Simulation summary

formula & space group & system & functional & remark & result \\
\hline
Mo(NMe2)4 adsorbed on bare RuO2(110) & - & molecular adsorption, coverage 0.85 nm⁻² & rev-vdW-DF2 & the same calculation in r2SCAN+rVV10 missed its lab check; at best metastable, as a reacted form is lower in r2SCAN+rVV10 & ΔE$_{ads}$ (negative means binding) -4.24 eV \\
a-Si$_{3}$N$_{4}$ with 4.3 NH$_{2}$/nm² and 4.3 NH/nm² & - & reaction N-H* + MoCl5 → N-MoCl4* + HCl at a full inhibitor layer of acetic acid (bound by AcOH + NH2* → C2H3O2* + NH3; 4.3 per nm²), in-plane cell area 1.16 nm² & r2SCAN+rVV10 & not checked against measurements; its edge-sharing tetrahedra may be unusually reactive; one patch of a glass that a learned potential made; the by-product is still bonded; the slab has a lower form & energy change on going from the separated reactants to an intermediate that retains the by-product -0.89 eV \\
reaction Ti(CH3)2Cp2* → Ti(cyclo[CCHCHCHCH])(CH3)2(Cp)* + H* on Si-terminated C54-TiSi2(111) precovered with 17.6 Ti per nm² & - & slab cell with a surface area of 1.82 nm² & r2SCAN+rVV10//rev-vdW-DF2 & the same calculation in rev-vdW-DF2 missed its lab check on clean surfaces' barriers; may include the slab's own magnetism; the program warned about an electronic state; the barrier may be too low, as DFT didn't follow the whole path; the clean surface was searched harder than the layer; it binds differently on the clean surface & transition-state energy relative to that on the clean surface, both referenced to the gas phase -3.40 eV \\
OH-terminated amorphous SiO$_{2}$ (4.1 OH nm⁻²) & - & reaction pyrrole → NC4H4* + H* (by N-H scission, opening one of the surface's Si-O bonds), surface cell area 1.45 nm², p = 10 Pa & transition-state theory on HSE06-D3(BJ)//r2SCAN+rVV10 & r2SCAN+rVV10 missed its lab check on sticking probabilities; one patch of a glass that a learned potential made; the adsorbed and transition states count from slightly different forms of the surface; the slab has a lower form; with estimated vibrations & log10 of the forward rate constant from the adsorbed state (s⁻¹) at 250 °C -9.1 \\
gaseous HfF(NMe2)3 & - & name: tris(dimethylamido)fluorohafnium & ωB97X-D3(BJ) & - & hafnium–fluorine distance 1.956 Å; Hf–N interatomic distance (central atom to ligand) 2.030 Å; minimum F-Hf-N angle 110 °; maximum F–Hf–N valence angle 111 °; N–Hf–N valence angle 108 ° \\
an isolated pair of neutral Fe and Br atoms & - & lowest electronic state found, relative to the separate atoms & scalar-relativistic LDA & not checked against measurements & interaction potential at an internuclear distance of 2 Å -3.911 eV \\
YF$_{3}$ (bulk) & Pnma & etch reaction YF3(s) + TMEDA(g) → YF3(TMEDA)(g) (TMEDA = tetramethylethylenediamine) & r2SCAN+rVV10 & - & ΔE$_{rxn}$ per atom removed (overall reaction) 2.48 eV \\
aqueous cleavage of the Si-Si bond of Si(OH)3-SiH2CH3 (a cluster model of carbon-doped silicon) by OH⁻ & - & associative pathway, 3 additional explicit waters, etchant concentration 1 mol/L & ωB97M-V/SMD//B3LYP-D4 & this method missed its lab check; B3LYP-D4 and ωB97M-V disagree, so the saddle may be misplaced & gas-phase electronic contribution to ΔG‡ at 25 °C 23.2 kJ mol⁻¹; continuum solvation term of the activation Gibbs energy ΔG‡ at 25 °C 23.3 kJ mol⁻¹; ΔZPE‡ at 25 °C -1.2 kJ mol⁻¹; thermal enthalpy contribution to the Gibbs free energy of activation at 25 °C -1.0 kJ mol⁻¹; −TΔ‡S (25 °C) 2.8 kJ mol⁻¹ \\
first transition state in the aqueous cleavage of the Zr-O bond of Zr(OH)3-OSi(OH)3 (a cluster model of a silicate of Zr) by H2O2 (keeping its O-O bond) & - & 3 further explicit waters, etchant at 1 mol/L, a path on which the metal first binds the new group; at this point: Zr-O forms & ωB97M-V/SMD//B3LYP-D4 & - & bond order (Wiberg) of the Zr–O linkage to the departing fragment 0.80; intrinsic atomic orbital partial charge on the central zirconium atom 1.79 e; q$_{IAO}$(leaving O) -0.94 e; bond order (Wiberg) of the nascent Zr–O bond 0.07 \\
Mg and Ta co-doped wurtzite AlN (25% and 12.5% of cation sites, respectively) & - & (0001) film, -1% biaxial strain, one Al$_{30}$Mg$_{12}$Ta$_{6}$N$_{48}$ SQS & DFT-LDA & the same calculation in r2SCAN+rVV10 missed its lab check & electromechanical coupling factor kt² 13.6 % \\
Rh(acac)3 adsorbed on Rh(111) precovered with 1.3 acac per nm² & - & 1.57 nm² cell, acac: acetylacetonate & r2SCAN+rVV10//rev-vdW-DF2 & the same calculation in rev-vdW-DF2 missed its lab check on clean surfaces; the slab's lower magnetic state isn't used & binding energy to the surface (negative if bound) -2.57 eV; shift in adsorption energy vs. the clean surface (positive if weaker) 0.70 eV \\
F-terminated α-Al$_{2}$O$_{3}$(0001) (10.2 F/nm²) & - & reaction Al(C2H5)* + F* + C2H6(g) → Al(C2H5)2* + HF(g) at a top Al atom (originally bonded to 3 F and 3 O), on a reconstructed surface, cell area 1.37 nm² & ωB97M-V//r2SCAN+rVV10 & not checked against measurements; a state may be metastable; the starting site has a lower form; the surface has many rebuilt forms, and lower ones may exist & reaction energy for uptake of the ligand 2.97 eV \\